First-principles data

## Y3Zn2Al in P-3m1
r²SCAN results
reflectivity (450 nm): 53 %
reflectivity (550 nm): 54 %
reflectivity (633 nm): 52 %
reflectivity (650 nm): 53 %

## In₃Rh₂NiMg₃ in P6̄2m
r²SCAN results
wavelength at the reflectance minimum: 410 nm
R at the reflectance dip: 47 %

## Pd8SiAs2 in C2/m
r²SCAN results
Pd 4d PDOS per atom integrated over occupied states: 9.3
Pd 4d-band center vs. E_F (occupied states): -3.14 eV
Si 3p PDOS per atom integrated over occupied states: 2.7
Si 3p-band center vs. E_F (occupied states): -4.34 eV
As 4s PDOS per atom integrated over occupied states: 1.6
As 4s-band center vs. E_F (occupied states): -12.14 eV

## TlFrF₂ in C2/m
r²SCAN results
energy separation ΔE to the next valence band: 0.22 eV

## Cu2CdSnS4 in Pmn21
r²SCAN results
single-crystal elastic constant C44: 22.1 GPa
single-crystal elastic constant C55: 20.6 GPa
single-crystal elastic constant C66: 22.6 GPa

## Bi₂Ag₂SrBa in P3̄m1
r²SCAN+rVV10 results
ε_1 at 633 nm: 20
Im(ε) at 633 nm: 22

## CrCu₂BaS₄ in I222
r²SCAN results
formation energy from the elements: -1.0 eV per atom

## Li2BeF4 in R-3
r²SCAN results
average Bader volume of Li: 3.0 Å^3
average Bader volume of Be: 1.3 Å^3
average Bader volume of F: 16.2 Å^3

## Ni3Sn in P63/mmc
r²SCAN results
average Bader volume of Ni: 11.7 Å^3
average Bader volume of Sn: 15.2 Å^3

## AgRb₂CsS₂ in Pnnm
r²SCAN+rVV10 results
modulus of the sulfur nuclear quadrupole coupling e²Qq/h: 12.3 MHz
frequency of the uppermost S NQR line: 6.16 MHz

## GaSbS₃ in P2₁/c
r²SCAN+rVV10 results
calculated bandgap: 2.1 eV

## W₂Mg₄O₉ in C2/c
r²SCAN+U results
size of the spin moment per tungsten atom with spin-orbit interaction included: 0.37 Bohr magnetons
total spin moment M_spin with spin–orbit coupling (SOC): 1.92 μB per formula unit